Crystal, Symmetry, Case, Theory, Remark, Result
GaNi6Ta, P4/mmm, -, MS0, -, density of states within about 0.2 eV of the Fermi level 0.308 states/eV per atom
TiZrN2O, Fmm2, -, RPA@r²SCAN, -, energy of mixing from Zr2N2O and Ti2N2O in the I4/mmm structure 28.95 meV/atom
W2OF8, C2/m, +1.2% biaxial strain in the (001) plane, rVV10, -, "density of states within about 0.4 eV of the Fermi level 0.491 states/eV per atom; energy relative to the unstrained cell 0.312 meV/atom; mean in-plane stress, positive in tension 0.269 GPa"
Al5In2As4Sb3, R3m, -, GGA-PBEsol, -, elastic constant C44 25.41 GPa; Poisson's ratio (Hill average) 0.285; Vickers hardness (empirical estimate) 4.351 GPa; longitudinal speed of sound in a polycrystal 4.596 km/s; transverse speed of sound in a polycrystal 2.521 km/s; elastic Debye temperature 279.1 K
CuAgSrSi2, I-4m2, -, GGA-PBEsol, -, theoretical band gap 0.00 eV
InCuZr, P63/mmc, -, GGA-PBEsol, doubtful, phonon-limited resistivity at 300 K 32.7 μΩ cm
NiTi2, I4/mmm, -, rMS-RPBEl, -, theoretical band gap 0.00 eV
Si5C, Imm2, 3 GPa, GGA-PBEsol, -, lattice constant a 3.498 Å; lattice constant b 10.73 Å; lattice constant c 5.048 Å; density 2.672 g/cm³; mean distance to the nearest neighbour 2.041 Å; shortest distance from Si to its first shell of neighbours 1.890 Å
Ba2CN2F2, P-3m1, -, revTPSS, -, formation energy -2.15 eV/atom
Zn2Pt2Rh2MoNb, C222, -, GGA-PBEsol, -, elastic Debye temperature 343.5 K
FeLaGe3, I4mm, under biaxial strain of -1.5% in the (001) plane, PBEsol+DMFT, -, largest lasting moment of a d shell in the paramagnet 0.233 μB; largest instantaneous moment of a d shell 1.709 μB; mass enhancement of the quasiparticles 1.254
MgTa2O6 (magnesium tantalate), Imm2, -, GGA-PBEsol, -, formation energy -2.86 eV/atom
AuNa3S2, R-3c, -, r²SCAN, -, static dielectric constant 7.3
Fr2AgBiBr5Cl, I4mm, -, GGA-PBEsol, doubtful, hole mass (harmonic mean over directions) 0.355 m_e
Pd4Mo, I4/m, "+3% biaxial strain in (001), no Poisson relaxation", r²SCAN, without LO-TO splitting, highest zone-center phonon frequency 188 cm-1
Ca8Zn3Ag, P422, -, GGA-PBEsol, -, volume 29.7 Å³/atom